Computed values

Task: estimate the PBE0-D3(BJ) result for the gas-phase reaction GeCl3(OH) → GeCl3 + OH.
Answer: reactant Ge-O distance to the leaving group 1.742 angstrom, Σ(Wiberg-Mayer bond orders) to the leaving ligand 0.82, relaxed force constant of the breaking bond 434 N/m, net Bader charge on the leaving group in the reactant -0.58 e and non-ZPE-corrected dissociation energy to fragments in their unrelaxed geometries 403 kJ/mol

Q: What does PBE0-D3(BJ) give for the gas-phase reaction Ge(OH) → Ge + OH?
A: The reactant Ge-O distance to the leaving group is 1.783 angstrom, the Σ(Wiberg-Mayer bond orders) to the leaving ligand is 1.06, the relaxed force constant of the breaking bond is 363 N/m, the net Bader charge on the leaving group in the reactant is -0.63 e and the non-ZPE-corrected dissociation energy to fragments in their unrelaxed geometries is 415 kJ/mol.

Q: What does PBE0-D3(BJ) give for the gas-phase reaction GeMe3(OSiMe3) → GeMe3 + OSiMe3?
A: The reactant Ge-O distance to the leaving group is 1.781 angstrom, the Σ(Wiberg-Mayer bond orders) to the leaving ligand is 0.75, the relaxed force constant of the breaking bond is 356 N/m, the net Bader charge on the leaving group in the reactant is -0.69 e and the non-ZPE-corrected dissociation energy to fragments in their unrelaxed geometries is 464 kJ/mol.